Q: What does r2SCAN give for Nb on W's site in 2H-WS2 (space group P63/mmc) (2H polytype, at the measured lattice, charge -1) (remark: such values missed their lab check, which had only other elements)?
A: The initial-state S 2p core-level binding-energy shift relative to the perfect crystal, averaged over 6 atoms 2.4 Å from the defect center is -0.77 eV, the initial-state W 4f core-level binding-energy shift relative to the perfect crystal, averaged over 6 atoms 3.2 Å from the defect center is -0.52 eV and the initial-state S 2p core-level binding-energy shift relative to the perfect crystal, averaged over 3 atoms 4.0 Å from the defect center is -0.42 eV.

Q: What does r2SCAN give for an interstitial H atom (Hᵢ) in 2H-MoS₂ (2H phase, at the experimental lattice parameters, q = +1) (remark: such values missed their lab check, which had only other elements)?
A: The initial-state S 2p core-level binding energy shift relative to the pristine crystal for an atom 1.4 Å from the defect center is 1.86 eV, the initial-state S 2p core-level binding-energy shift relative to the perfect crystal, averaged over 3 atoms 2.6 Å from the defect center is 0.26 eV, the initial-state ΔEB(Mo 3d), defective minus perfect crystal, for a single atom 3.4 Å from the defect centre (lower signed value of 2 site types there) is 0.22 eV, the initial-state Mo 3d core-level binding energy shift relative to the pristine crystal, averaged over 3 atoms at 3.4 Å from the defect center (higher value of 2 inequivalent site types at that distance) is 0.45 eV, the initial-state S 2p core-level binding-energy shift relative to the perfect crystal, averaged over 6 atoms 3.4 Å from the defect center is 0.39 eV and the initial-state S 2p core-level binding energy shift relative to the pristine crystal for an atom 4.1 Å from the defect center is 0.18 eV.